{"compound": "ZrPdAs", "space_group": "P6_3/mmc, #194", "system": "Zr-site Ti (site 1 of 2), 1-in-16 replacement", "method": "PET-OMat-S (machine-learned potential)", "ΔE_sub [eV]": 1.02}
{"compound": "CoPd2", "space_group": "C2/m, #12", "system": "(1 0 0) surface plane, 19.4 Å thick film", "method": "HSE06", "total magnetic moment per atom [μB per atom]": 0.95}
{"compound": "Sc4CoPd2Zn", "space_group": "R-3m, #166", "system": "(10-10) surface plane, 6.6 Å thick film", "method": "PET-OMat-S (machine-learned potential)", "surface energy σ [J/m²]": 1.30}
{"compound": "Ca2Ir2GaSi", "space_group": "P4mm, #99", "system": "neutral O at an interstitial site, 24-atom supercell, referenced to the pure elements", "method": "r2SCAN+D3(BJ)", "formation energy E_f [eV]": -4.92}
{"compound": "GaAlPSb", "space_group": "Pm", "system": "Zn substituting for Al (site 1 of 3), 1 in 12", "method": "WC", "calculated occupied-unoccupied gap [eV]": 0.000}
{"compound": "Sc3Ir2Ga4", "space_group": "C2/m, #12", "system": "(1 1 0) surface plane, 7.8 Å thick film", "method": "vdW-DF-cx", "remark": "doubtful: it includes the strain energy of another functional's geometry", "surface energy σ [J/m²]": 1.91}
{"compound": "Ir2CoNi", "space_group": "I-4m2, #119", "system": "(1 0 0) surface plane, 3.6 Å thick film", "method": "r²SCAN", "D(E) averaged from about 0.2 eV below to about 0.2 eV above E_F [states/eV per atom]": 1.009, "degree of spin polarisation around E_F [%]": -41.42, "largest atomic spin magnetic moment [μB]": 2.151}
{"compound": "ikunolite (Bi4S3)", "space_group": "R-3m", "system": "neutral Bi vacancy (6-fold site), 28-atom cell, Bi-rich", "method": "HSE06+D3(BJ)", "remark": "doubtful: it includes the strain energy of another functional's geometry", "formation energy E_f [eV]": 1.64}
{"compound": "Ta2WMo3N4", "space_group": "P4mm", "system": "(110) surface, 4.2 Å film", "method": "r2SCAN+SOC", "remark": "doubtful: it includes the strain energy of another functional's geometry", "surface energy σ [J/m²]": 2.18}
{"compound": "TaAu5", "space_group": "Amm2, #38", "method": "PBEsol", "min. optical phonon freq. at Γ (imag. as negative) [cm^-1]": 38.82}
{"compound": "K2ZnPo2", "space_group": "Ibam, #72", "system": "neutral Zn vacancy, 30-atom supercell", "method": "LC-ωPBE", "calculated occupied-unoccupied gap [eV]": 5.215}
{"compound": "Rh6SnSb", "space_group": "Fm-3m, #225", "system": "Sn-site As, 1-in-4 replacement", "method": "HSE06", "D(E) averaged from about 0.4 eV below to about 0.4 eV above E_F [states/eV per atom]": 0.449}
{"compound": "TaW2MoSe8", "space_group": "Cm, #8", "system": "Se-site Te (site 8 of 8), with 12.5% tellurium", "method": "rVV10", "D(E) averaged from about 0.4 eV below to about 0.4 eV above E_F [states/eV per atom]": 0.301}
{"compound": "Ti2NbB4", "space_group": "Immm, #71", "system": "(1 0 0) surface plane, 7.6 Å thick film", "method": "HSE12+SOC", "D(E) averaged from about 0.2 eV below to about 0.2 eV above E_F [states/eV per atom]": 0.322}
{"compound": "ZrRhZnIn", "space_group": "F-43m, #216", "system": "Zr-site W, 1-in-8 replacement", "method": "PBEsol", "ΔE_sub [eV]": 2.31}
{"compound": "FePtCu", "space_group": "Imm2, #44", "system": "(1 0 0) surface plane, 5.4 Å thick film", "method": "AM05", "remark": "doubtful: it includes the strain energy of another functional's geometry", "surface energy σ [J/m²]": 2.56}
{"compound": "CaAg2Ga2", "space_group": "P4/nmm, #129", "system": "neutral Ga vacancy (4-fold site), 30-atom supercell, referenced to the pure elements", "method": "LDA", "remark": "doubtful: it includes the strain energy of another functional's geometry", "formation energy E_f [eV]": 1.34}
{"compound": "Ta9VGe6", "space_group": "Amm2", "system": "neutral Ta vacancy (next to 6 Ge, 7 Ta and 1 V), 32-atom cell, from the pure elements", "method": "PET-OMat-S (machine-learned potential)", "formation energy E_f [eV]": 0.57}
{"compound": "Ba2SrTaO6", "space_group": "C2/m, #12", "system": "(0 1 0) surface plane, 12.1 Å thick film", "method": "PBEsol", "calculated band gap E_g [eV]": 0.00}
{"compound": "HfZr3N", "space_group": "Pm-3m, #221", "system": "neutral Hf vacancy, 40-atom supercell", "method": "r²SCAN", "mean outward NN displacement Δr around the defect [Å]": 0.034, "greatest distance moved by any host atom [Å]": 0.040}
{"compound": "BaIrP", "space_group": "Cmce", "system": "(001) surface, 11.5 Å film", "method": "r2SCAN+rVV10", "D(E) averaged from about 0.2 eV below to about 0.2 eV above E_F [states/eV per atom]": 0.832}
{"compound": "La2PdGa10", "system": "(101) surface slab, roughly 13 angstroms thick, using the ordered phase's crystallographic axes, outermost gallium atoms replaced by germanium", "method": "PBEsol", "average nearest-neighbor distance ⟨d_NN⟩ [Å]": 2.628, "thickness between the outermost atoms [Å]": 12.55, "nearest-neighbour distance from a substitution site to the rest of the slab [Å]": 2.507}
{"compound": "AlVO4", "space_group": "Cmcm, #63", "method": "MACE-MPA-0 (machine-learned potential)", "bulk modulus B_0 [GPa]": 105}
{"compound": "Pt4S2Se3Te3", "space_group": "Cm, #8", "system": "nanosheet, 2L", "method": "r2SCAN+D3(BJ)", "remark": "doubtful", "work function Φ [eV]": 4.22}